{"compound": "decomposition of surface-bound CH3CH2OH to surface-bound CH3CHOH and H on Ir(111) with 2.9 coadsorbed PF3 per nm²", "system": "surface cell area 1.03 nm²", "method": "optB88-vdW//rev-vdW-DF2", "remark": "not checked against measurements", "reaction energy (each species adsorbed separately) [eV]": -0.20}
{"compound": "scission of surface-bound Al(CH3)2Cl into surface-bound Al(CH3)Cl and CH3 on Rh(100)", "method": "rev-vdW-DF2", "remark": "this method puts whole depositions too far uphill", "reaction energy (each species adsorbed separately) [eV]": -0.38}
{"compound": "surface reaction Ni(cyclo[CCHCHCHCH])(NO)(ads) → Ni(NO)(ads) + cyclo[CCHCHCHCH](ads) on NiAl(100) (Al termination)", "method": "RPBE//rev-vdW-DF2", "remark": "this method puts whole depositions too far uphill; an adsorbate's ring lies on the surface, and has nearly left its metal", "reaction energy (each species adsorbed separately) [eV]": -0.25}
{"compound": "elementary step Al(N(CH3)2)(CH3)2* → Al(CH3)2* + N(CH3)2* on Al-terminated D0_23 ZrAl3(110)", "method": "optB88-vdW//rev-vdW-DF2", "remark": "this method puts whole depositions too far uphill", "reaction energy (each species adsorbed separately) [eV]": -0.01}
{"compound": "H-Ge(111) surface with each top Ge atom singly terminated", "system": "etch step (*Ge)Ge(OH)3 + H2O(g) + NH3(g) → *GeH + Ge(OH)4(g) + NH3(g) (H2O breaking the last Ge-Ge back bond, with NH3 as the proton's relay; once the site has reacted with 2 H2O), 1.25 nm² surface cell", "method": "HSE06-D3(BJ)//r2SCAN+rVV10 with a ωB97M-V cluster correction", "remark": "not checked against measurements; may include the relief of strain in an etched pit", "reaction energy (from the separated reactants to the separated products) [eV]": -0.07, "reaction energy (from the separated reactants to the adsorbed products, before desorption) [eV]": -0.78, "desorption energy of both gaseous products [eV]": 0.71}
{"compound": "N2O(ads) → N2(ads) + O(ads) on Mo(110) at an O precoverage of 10.7 nm⁻²", "system": "surface cell area 1.12 nm²", "method": "rev-vdW-DF2", "remark": "not checked against measurements; the layer rearranges into a higher form than its reference, and a lower one may exist; an adsorbed state may be short-lived; it may split as it lands; the layer has a lower arrangement that the search missed", "reaction energy (each species adsorbed separately) [eV]": -3.02}
{"compound": "hydrogenated amorphous silicon carbonitride (SiCN:H) with 21% H (modelled as Si46N32C26H28)", "system": "reaction Si-C + HCl → Si-Cl + H-C of one molecule with one Si-C bond, lowest found in a search over such bonds", "method": "r2SCAN+rVV10", "remark": "this method missed its lab check on reaction energies; the glass is a bond-switching model; this glass's gap and easiest reactions may be those of defects; may be too high, as the bonds picked for it gave no value", "reaction energy (from the free gas and the empty glass, negative if favourable) [eV]": -1.29}
{"compound": "a-As2Se3", "system": "reaction As-Se + NH3 → As-NH2 + H-Se of one molecule with one As-Se bond, site-averaged over 3 representative bonds", "method": "rev-vdW-DF2 on r2SCAN+rVV10 geometries", "remark": "the same calculation in r2SCAN+rVV10 missed its lab check on reaction energies; a learned potential made the glass; at some sites the attacked bond doesn't fully break", "reaction energy (from the free gas and the empty glass, negative if favourable) [eV]": 1.16}
{"compound": "reaction Al(N(CH3)2)* → Al* + N(CH3)2* on Al/Rh-terminated RhAl(110) precovered with 4.0 Cl per nm²", "system": "surface cell area 1.01 nm²", "method": "rev-vdW-DF2", "remark": "this method puts whole depositions too far uphill; the layer rearranges into a higher form than its reference, and a lower one may exist; an adsorbed state may be short-lived", "reaction energy (each species adsorbed separately) [eV]": 1.31}
{"compound": "clean AlN (10-10)", "system": "reaction N2H4(g) → NH2* + NH2* (dissociative adsorption; NH2 goes to the Al atom and NH2 to the N atom) at two bonded surface atoms (bare Al and bare N), 1.23 nm² surface cell", "method": "RPBE//r2SCAN+rVV10", "remark": "not checked against measurements; one fragment hasn't reached its own site; other bonds change too", "reaction energy (from the separated reactants to the product) [eV]": -1.76}
{"compound": "a-Si2N2O", "system": "reaction Si-O + CH3OH → Si-OCH3 + H-O of one molecule with one Si-O bond, site-averaged over 3 representative bonds", "method": "PBE0-D3(BJ) on r2SCAN+rVV10 geometries", "remark": "the same calculation in r2SCAN+rVV10 missed its lab check on reaction energies; a learned potential made the glass; at some sites the attacked bond doesn't fully break", "reaction energy (from the free gas and the empty glass, negative if favourable) [eV]": 2.10}
{"compound": "a-GeS2", "system": "reaction Ge-S + HBr → Ge-Br + H-S of one molecule with one Ge-S bond, for one representative 2.22 Å Ge–S bond, attacked Ge coordinated by 4 S, leaving S by 2 Ge, Ge–S–Ge angle 106°", "method": "r2SCAN on r2SCAN+rVV10 geometries", "remark": "the same calculation in r2SCAN+rVV10 missed its lab check on reaction energies; a learned potential made the glass", "reaction energy (from the free gas and the empty glass, negative if favourable) [eV]": 0.39}